Computed values

1. NiW2O6 (space group P21/c, no. 14): r2SCAN volume 10.8 Å³/atom